| formula | symmetry | system | functional | remark | calculated energy band gap [eV] |
|---|---|---|---|---|---|
| In2Al4P3As3 | P3m1 | +1% equibiaxial strain in (0001) | PBE0 | - | 2.19 |
| SbRh3 | Pm-3m | -1.2% equibiaxial strain in (001) | DFT-r2SCAN | - | 0.00 |
| SrZnSi | P63/mmc | in the unit cell of BaZnSi | HISS | - | 0.00 |
| Hg2Mg2Se3Te | P-4m2 | +0.8% equibiaxial strain in (100) | DFT-PBEsol | doubtful: the gap is so narrow that the bands may be crossed or inverted | 0.13 |